DFT results

[CCSD(T)//ωB97X-D3(BJ)] gas-phase dissociative ionization e⁻ + GaH(OiPr) → Ga(OiPr)⁺ + H + 2 e⁻ (remark: not checked against measurements): thermodynamic threshold energy at 0 K = 9.98 eV
[r2SCAN-D4//ωB97X-D3(BJ)] gas-phase dissociative ionization e⁻ + Ga(OMe)2 → Ga(OMe)⁺ + OCH3 + 2 e⁻ (remark: not checked against measurements): thermodynamic threshold energy at 0 K = 10.51 eV
[ωB97M-V//ωB97X-D3(BJ)] gas-phase dissociative ionization e⁻ + ZnEt(OSiH3) → Zn(OSiH3)⁺ + C2H5 + 2 e⁻ (remark: not checked against measurements): thermodynamic threshold energy at 0 K = 11.75 eV
[CCSD(T)//ωB97X-D3(BJ)] gas-phase dissociative ionization e⁻ + BMe(NEt2) → B(NEt2)⁺ + CH3 + 2 e⁻ (remark: not checked against measurements): thermodynamic threshold energy at 0 K = 10.86 eV
[ωB97M-V//ωB97X-D3(BJ)] gas-phase dissociative ionization e⁻ + CH2C≡CH → CHCCH + H⁺ + 2 e⁻, parent molecule: propargyl radical (remark: not checked against measurements): thermodynamic threshold energy at 0 K = 17.52 eV
[PBE0-D3(BJ)//ωB97X-D3(BJ)] gas-phase dissociative electron attachment e⁻ + YH(OEt)2 → YH(OEt)⁻ + OEt (remark: not checked against measurements; a structure keeps a stray imaginary mode): thermodynamic threshold energy at 0 K = 3.95 eV
[B2GP-PLYP-D3(BJ)//ωB97X-D3(BJ)] gas-phase dissociative electron attachment e⁻ + Te(SiMe3)Cl → TeCl⁻ + SiMe3 (remark: not checked against measurements): thermodynamic threshold energy at 0 K = 0.62 eV
[r2SCAN-D4//ωB97X-D3(BJ)] reaction RuOCl4(g) + e⁻ → RuOCl3(g) + Cl⁻(g) (remark: not checked against measurements): thermodynamic threshold energy at 0 K = -1.83 eV
[ωB97M-V//ωB97X-D3(BJ)] gas-phase ion-pair formation e⁻ + SiMe(OH)3 → SiMe(OH)2⁺ + OH⁻ + e⁻ (remark: not checked against measurements): thermodynamic threshold energy at 0 K = 10.33 eV
[ωB97M-V//ωB97X-D3(BJ)] the gas-phase dissociative ionization e⁻ + WH5 → WH4⁺ + H + 2 e⁻ (remark: not checked against measurements): thermodynamic threshold energy at 0 K = 11.18 eV
[ωB97M-V//ωB97X-D3(BJ)] the gas-phase ion-pair formation e⁻ + Pd(allyl)(OH) → Pd(OH)⁻ + allyl⁺ + e⁻ (remark: not checked against measurements): thermodynamic threshold energy at 0 K = 9.33 eV
[ωB97M-V//ωB97X-D3(BJ)] ion-pair production in the gas phase (e + LaH2(NH2) → LaH(NH2)⁺ + H⁻ + e) (remark: not checked against measurements): thermodynamic threshold energy at 0 K = 7.37 eV